PBE0-D3(BJ)//ωB97X-D3(BJ) run on gas-phase dissociative ionization e⁻ + PH(NEtMe)2 → PH(NEtMe)⁺ + NEtMe + 2 e⁻ (remark: not checked against measurements) finished: thermochemical threshold energy at 0 K = 9.36 eV
ωB97M-V//ωB97X-D3(BJ) run on gas-phase dissociative ionization e⁻ + Te(NH2)(NHtBu) → Te(NH2) + NHtBu⁺ (rearranged) + 2 e⁻ (remark: not checked against measurements) finished: thermochemical threshold energy at 0 K = 7.03 eV
CCSD(T)//ωB97X-D3(BJ) run on gas-phase dissociative electron attachment e⁻ + ScEt3 → ScEt2 + C2H5⁻ (remark: not checked against measurements) finished: thermochemical threshold energy at 0 K = 3.29 eV
CCSD(T)//ωB97X-D3(BJ) run on the gas-phase dissociative ionization e⁻ + MgH(NEt2) → MgH⁺ + NEt2 + 2 e⁻ (remark: not checked against measurements) finished: thermochemical threshold energy at 0 K = 10.09 eV
B2GP-PLYP-D3(BJ)//ωB97X-D3(BJ) run on gas-phase dissociative ionization e⁻ + Se(SMe)2 → Se(SMe) + SMe⁺ (rearranged) + 2 e⁻ (remark: not checked against measurements) finished: thermochemical threshold energy at 0 K = 9.99 eV
r²SCAN-D4//ωB97X-D3(BJ) run on electron-induced loss of a singly charged hydrogen cation from gas-phase PH2(NiPr2) leaving neutral PH(NiPr2) and 2 free electrons (remark: not checked against measurements) finished: thermochemical threshold energy at 0 K = 16.52 eV
r²SCAN-D4//ωB97X-D3(BJ) run on gas-phase dissociative ionization e⁻ + Si(NH2)(NMe2)2 → Si(NH2)(NMe2) + NMe2⁺ (rearranged) + 2 e⁻ (remark: not checked against measurements) finished: thermochemical threshold energy at 0 K = 7.87 eV
B2GP-PLYP-D3(BJ)//ωB97X-D3(BJ) run on gas-phase ion-pair formation e⁻ + AlMe(NMe2)2 → AlMe(NMe2)⁻ + NMe2⁺ (rearranged) + e⁻ (remark: not checked against measurements) finished: thermochemical threshold energy at 0 K = 8.74 eV
CCSD(T)//ωB97X-D3(BJ) run on the gas-phase dissociative electron attachment e⁻ + Zr(allyl)Cl3 → Zr(allyl)Cl2 + Cl⁻ (remark: not checked against measurements) finished: thermochemical threshold energy at 0 K = 0.89 eV
CCSD(T)//ωB97X-D3(BJ) run on Co(CO)3 + Cl⁻ channel of DEA to gaseous CoCl(CO)3 (remark: not checked against measurements; some of this molecule's thresholds have a large triples correction; a ground state's spin is unsure; spin-contaminated) finished: thermochemical threshold energy at 0 K = -0.03 eV
PBE0-D3(BJ)//ωB97X-D3(BJ) run on gas-phase dissociative ionization e⁻ + As(NH2)(NHtBu)2 → As(NHtBu)2 + NH2⁺ + 2 e⁻ (remark: not checked against measurements) finished: thermochemical threshold energy at 0 K = 13.95 eV
r²SCAN-D4//ωB97X-D3(BJ) run on gas-phase dissociative ionization e⁻ + V(SMe)4 → V(SMe)3 + SMe⁺ (rearranged) + 2 e⁻ (remark: not checked against measurements) finished: thermochemical threshold energy at 0 K = 10.89 eV
r²SCAN-D4//ωB97X-D3(BJ) run on gas-phase dissociative electron attachment e⁻ + Te(NH2)(NEt2) → Te(NEt2) + NH2⁻ (remark: not checked against measurements) finished: thermochemical threshold energy at 0 K = 1.44 eV
B2GP-PLYP-D3(BJ)//ωB97X-D3(BJ) run on gas-phase dissociative ionization e⁻ + CoH(iPr-amd) → Co(iPr-amd)⁺ + H + 2 e⁻, iPr-amd: N,N'-diisopropylacetamidinato (remark: not checked against measurements) finished: thermochemical threshold energy at 0 K = 8.87 eV
r²SCAN-D4//ωB97X-D3(BJ) run on gas-phase dissociative ionization e⁻ + Ru(CO)2(tBu-dad) → Ru(CO)(tBu-dad)⁺ (rearranged) + CO + 2 e⁻, tBu-dad: 1,4-di-tert-butyl-1,4-diazabutadiene (remark: not checked against measurements; a ground state's spin is unsure) finished: thermochemical threshold energy at 0 K = 8.23 eV
ωB97M-V//ωB97X-D3(BJ) run on the gas-phase ion-pair formation e⁻ + SiF(NMe2)3 → SiF(NMe2)2⁻ + NMe2⁺ (rearranged) + e⁻ (remark: not checked against measurements) finished: thermochemical threshold energy at 0 K = 8.75 eV
CCSD(T)//ωB97X-D3(BJ) run on gas-phase ion-pair formation e⁻ + HfCl2(OMe)2 → HfCl2(OMe)⁺ + OCH3⁻ + e⁻ (remark: not checked against measurements) finished: thermochemical threshold energy at 0 K = 10.93 eV
ωB97M-V//ωB97X-D3(BJ) run on MoCl4(NiPr2)⁻ + Cl dissociation channel of electron attachment to an isolated MoCl5(NiPr2) molecule (remark: not checked against measurements; far from the other functionals; spin-contaminated) finished: thermochemical threshold energy at 0 K = -2.59 eV
r²SCAN-D4//ωB97X-D3(BJ) run on gas-phase dissociative electron attachment e⁻ + YCl2(NEt2) → YCl2 + NEt2⁻ (remark: not checked against measurements) finished: thermochemical threshold energy at 0 K = 3.02 eV
ωB97M-V//ωB97X-D3(BJ) run on gas-phase dissociative ionization e⁻ + AlCl(NMe2) → AlCl + NMe2⁺ (rearranged) + 2 e⁻ (remark: not checked against measurements) finished: thermochemical threshold energy at 0 K = 7.45 eV
PBE0-D3(BJ)//ωB97X-D3(BJ) run on gas-phase dissociative electron attachment e⁻ + PtCl2(tmeda) → PtCl(tmeda) + Cl⁻, tmeda: tetramethylethylenediamine (remark: not checked against measurements) finished: thermochemical threshold energy at 0 K = 0.52 eV
ωB97M-V//ωB97X-D3(BJ) run on gas-phase dissociative ionization e⁻ + LaCl2(NHtBu) → LaCl2⁺ + NHtBu + 2 e⁻ (remark: not checked against measurements) finished: thermochemical threshold energy at 0 K = 9.95 eV
ωB97M-V//ωB97X-D3(BJ) run on gas-phase dissociative electron attachment e⁻ + BMe3(SMe2) → BMe2(SMe2)⁻ (as loosely held pieces) + CH3 (remark: not checked against measurements) finished: thermochemical threshold energy at 0 K = 2.69 eV
CCSD(T)//ωB97X-D3(BJ) run on gas-phase dissociative electron attachment e⁻ + Mg(SiMe3)Cl → Mg(SiMe3)⁻ + Cl (remark: not checked against measurements) finished: thermochemical threshold energy at 0 K = 3.86 eV